Computed values

r2SCAN run on Ca3NiCu8 [R-3m] finished: optical reflectivity R at 450 nm = 54 %, optical reflectivity R at 550 nm = 61 %, optical reflectivity R at 633 nm = 65 %, optical reflectivity R at 650 nm = 67 %
r2SCAN run on Hf2Au3 [P4/nmm] finished: optical reflectivity R at 450 nm = 50 %, optical reflectivity R at 550 nm = 47 %, optical reflectivity R at 633 nm = 46 %, optical reflectivity R at 650 nm = 47 %
r2SCAN run on Y2ZrZn [P4/mmm] finished: optical reflectivity R at 450 nm = 51 %, optical reflectivity R at 550 nm = 51 %, optical reflectivity R at 633 nm = 51 %, optical reflectivity R at 650 nm = 52 %
r2SCAN run on CuSbF6 [P-31c] finished: optical reflectivity R at 450 nm = 0.0 %, optical reflectivity R at 550 nm = 25 %, optical reflectivity R at 633 nm = 47 %, optical reflectivity R at 650 nm = 42 %